- NbWS3Se in P3m1: GFN1-xTB (tight binding) (remark: without LO-TO splitting) highest Γ-point phonon frequency 407 cm⁻¹